DFT results

* hydrogen-modified silicon (100) (starting surface: clean, p(2×2) asymmetric dimers, amount added: 3.4 atoms/nm²), recoil ejection of SiH from the surface, center-of-mass impulse on SiH along the outward normal, with its Si atom 1.39 Å below the highest atom and 3 Si-Si bonds to the substrate, cell area 1.18 nm², T = 0 K: r2SCAN molecular dynamics (remark: not checked against measurements) estimated outward kinetic energy E_k retained by SiH after ejection by a recoil of 9.649 eV 0.51 eV, estimated outward kinetic energy E_k retained by SiH after ejection by a recoil of 10.03 eV 1.30 eV